DFT results

DFT-r2SCAN gives cubic ScW2 [Fd-3m] a net moment of 0.00 μB per atom.
DFT-PBEsol predicts that trigonal LiAl3Ti2O9 [P-3] has a net moment of 0.00 μB per atom.
DFT-r2SCAN predicts that orthorhombic SrB2O4 [Pbcn] has a net moment of 0.00 μB per atom.
r2SCAN+rVV10 predicts that cubic RbBaPt4 [F-43m] has a net moment of 0.00 μB per atom.
DFT-PBE gives orthorhombic ScSiTe [Cmcm] a net moment of 0.00 μB per atom.
DFT-r2SCAN predicts that hexagonal Mg3BeAl8O16 [P63mc] has a net moment of 0.00 μB per atom.
DFT (LDA) gives orthorhombic RbPbF3 [Pnma] a net moment of 0.00 μB per atom.
DFT-r2SCAN predicts that tetragonal SrNiSi3 [I4mm] has a net moment of 0.00 μB per atom.
DFT-r2SCAN gives rhombohedral PbHgF6 [R-3] a net moment of 0.00 μB per atom.
r2SCAN+rVV10 predicts that Ba3PtO [Pnma] has a net moment of 0.00 μB per atom.
r2SCAN+rVV10 predicts that trigonal Rh2Pb3 [P-3m1] has a net moment of 0.00 μB per atom.
r2SCAN+rVV10 gives CsPdPtS3 [C2/m] a net moment of 0.00 μB per atom.